When SnSi₃ in Imm2 (-1.6% uniaxial strain along [001]) is calculated with HSE06 (remark: without LO-TO splitting), the highest-frequency Γ mode without LO–TO splitting is 482 cm^-1. We ran SevenNet-0 (machine-learned potential) on Ta₂TiB₆ in P6/mmm (remark: without LO-TO splitting) and found that its highest-frequency Γ mode without LO–TO splitting is 874 cm^-1. When Ta2TiSiC4 in P3m1 is calculated with PET-OMAD-S (machine-learned potential) (remark: without LO-TO splitting), the highest-frequency Γ mode without LO–TO splitting is 739 cm^-1. When LiAgGa₂Te₄ in I4̄ (+3.6% uniaxial strain along [110]) is calculated with Hartree-Fock (remark: without LO-TO splitting), the highest-frequency Γ mode without LO–TO splitting is 253 cm^-1. When SrYAgSSe₂ in Cmcm is calculated with PET-MAD-S 1.6+D3(BJ) (machine-learned potential) (remark: without LO-TO splitting), the highest-frequency Γ mode without LO–TO splitting is 256 cm^-1. When WNi in Pmma is calculated with PBEsol (remark: without LO-TO splitting), the highest-frequency Γ mode without LO–TO splitting is 252 cm^-1. We ran PET-MAD-S 1.6 (machine-learned potential) on Na₂HPS₄ in P1 (remark: without LO-TO splitting) and found that its highest-frequency Γ mode without LO–TO splitting is 2475 cm^-1. We ran MACE-MPA-0 (machine-learned potential) on Ni₄CuAgAl₆ in C2/m (on the lattice of Ti4CuAgAl6) (remark: without LO-TO splitting) and found that its highest-frequency Γ mode without LO–TO splitting is 251 cm^-1. We ran r2SCAN on SnGeSi₄ in Imm2 (remark: without LO-TO splitting) and found that its highest-frequency Γ mode without LO–TO splitting is 465 cm^-1. When Sn₂GeSTe₂ in P3m1 (at 4 GPa) is calculated with PBEsol (remark: without LO-TO splitting), the highest-frequency Γ mode without LO–TO splitting is 206 cm^-1. When Pb4CdSTe4 in R-3m (+2% uniaxial strain along [1-100]) is calculated with HSE06 (remark: without LO-TO splitting), the highest-frequency Γ mode without LO–TO splitting is 190 cm^-1. We ran PBEsol on Hf₂Ti₂GeSi in P4mm (remark: without LO-TO splitting) and found that its highest-frequency Γ mode without LO–TO splitting is 356 cm^-1.